First-principles data

With rVV10, we obtain for hcp Ho (P63/mmc) (remark: 4f moments left out) a μ$_{spin}$(Ho) of 0.00 Bohr magnetons. In the lab, Ho (P63/mmc) shows an ordered moment of 9.5 μB (hexagonal, for Ho, neutron diffraction).